Simulation summary

compound, symmetry, experiment, theory, heat of formation [eV/atom]
La16Mo7O44(SO4), #8, -, DFT-HSE06, -2.9
Rh2O3(II)-type diindium trioxide, -, "In2O3 (cubic, Ia-3): formation enthalpy -925.79 kJ/mol, or -1.919 eV/atom (298.15 K)", DFT-HSE06, -1.6